Simulation summary

* Fe–Ru pair (neutral atoms, isolated), lowest state found, referenced to the free atoms: scalar-relativistic MP2 (remark: not checked against measurements) interatomic potential energy U(r) at r = 0.7 Å 533.8 eV, interatomic potential energy U(r) at r = 0.8 Å 297.2 eV, interatomic potential energy U(r) at r = 0.9 Å 171.0 eV, interatomic potential energy U(r) at r = 1.1 Å 56.19 eV, interatomic potential energy U(r) at r = 1.2 Å 29.28 eV